{"compound": "amorphous InGaZnO4", "system": "Ga atom (bonded to 4 O; 3.60 Å from the defect) at an O vacancy holding one H (charge -1; as H on metal; the missing O was bonded to 1 Ga and 3 Zn; nearest metals Zn at 1.8 Å, Zn at 1.9 Å, Zn at 2.0 Å, Ga at 3.0 Å and In at 3.3 Å)", "method": "LAK on r²SCAN geometries", "remark": "such values missed their lab check; a learned potential made the glass; it may ionize in a larger cell; metals trap two of the electrons, and in HSE06 such forms are almost never as stable as charge +1", "NQCC C_Q for Ga-71 [MHz]": 18.6}
{"compound": "a-Ga2O3", "system": "Ga atom (bonded to 4 O at 1.78 to 1.95 Å), defect-free, quenched sample 2", "method": "LAK on r²SCAN geometries", "remark": "such values missed their lab check; a learned potential made the glass", "NQCC C_Q for Ga-71 [MHz]": 24.4}